Calculated properties

- amorphous InGaZnO₄ with a low mass density of 5.53 g cm⁻³, Zn atom (bonded to 4 O at 1.89 to 1.99 Å), defect-free, quenched sample 6: LAK on r2SCAN geometries (remark: such values missed their lab check; a learned potential made the glass) quadrupole coupling C_Q of ⁶⁷Zn 31.5 MHz